Simulation summary

β-Si3N4 [P63/m], interstitial H adjacent to Ti on the Si site, charge -2, Cs symmetry, local vibrational mode: the 5th highest of 7, mostly of atoms other than the defect's H / DFT-r2SCAN / wave number within the harmonic approximation: 1207 cm-1
alpha-cristobalite SiO2 (101) surface carrying 4.9 × 10¹⁴ single silanols/cm², band of the torsion of OH bonded to Hf (one mode per cell) at the reacting site before the step Hf-O-H* + SiCl4 → Hf-O-SiCl3* + HCl (earlier: HfCl4 binds at O-H and loses Cl as HCl, then H2O replaces the grafted group's Cl with OH, releasing HCl (three times)), 1.6 nm² supercell / rev-vdW-DF2 (remark: such values missed their lab check in r2SCAN+rVV10; less sure, as it couples to atoms that were held) / wave number (harmonic): 419 cm-1
hydrogen-terminated Si(001) 2×1 surface, band of the Si-H stretch of SiH bonded to two Si (one mode per cell) at the reacting site after the step H* + H* → H2(g) (with both atoms from the first of two neighbouring top atoms that aren't dimerised (SiH-H and SiH-H); each site atom also has an outer H), 2.4 nm² supercell / rev-vdW-DF2 (remark: the product may have lower forms) / wave number (harmonic): 2088 cm-1
sapphire (Al2O3), interstitial H adjacent to C on the O site, charge 0, C1 symmetry, local vibrational mode: the highest of 2, mainly a stretch of C-H / PBEsol at r²SCAN's lattice / wave number within the harmonic approximation: 3018 cm-1